Task: estimate the HSE06-D3(BJ)//r2SCAN+rVV10 result for RuO4 adsorbed on a full inhibitor layer of butyl(dimethylamino)dimethylsilane (bound by SiMe2(nBu)(NMe2) + H* → SiC6H15* + C2H7N; 0.7 per nm²) on methylated amorphous SiO$_2$ with 2.8 × 10¹⁴ Si-CH$_3$/cm² and 1.4 × 10¹⁴ OH/cm² (SiOCH model) (A = 1.45 nm² per cell) (remark: not checked against measurements; one patch of a glass that a learned potential made; the slab may have a lower form).
Answer: molecular adsorption energy (negative if bound) -0.51 eV

Q: What does r2SCAN+rVV10 give for HfCl4 adsorbed on a full inhibitor layer of CF3COOH (bound by CF3COOH → C2O2F3* + ½ H2; 6.3 per nm²), less one molecule per cell, on clean (0001) surface of ruthenium (A = 1.57 nm² per cell) (remark: not checked against measurements)?
A: The molecular adsorption energy (negative if bound) is -0.34 eV.

Task: estimate the r2SCAN+rVV10 result for (benzene)(1,3-cyclohexadiene)ruthenium adsorbed on amorphous Si$_3$N$_4$ surface with 4.3 NH$_2$ nm⁻² and 4.3 NH nm⁻² (A = 1.16 nm² per cell) (remark: not checked against measurements; one patch of a glass that a learned potential made; the slab has a lower form).
Answer: molecular adsorption energy (negative if bound) -0.91 eV

Q: What does r2SCAN+rVV10 give for tetrakis(dimethylamido)hafnium adsorbed on a full inhibitor layer of butanoic acid (bound by nPrCOOH → C4H7O* + O* + ½ H2; 4.0 per nm²) on clean (110) surface of tungsten (A = 1.48 nm² per cell) (remark: not checked against measurements)?
A: The molecular adsorption energy (negative if bound) is -0.98 eV.